DFT results

crystal & space group & theory & ΔH$_f$ [eV per atom] \\
\hline
Li2Ni3CoO8 & P-1 & r2SCAN+U & -1.22 \\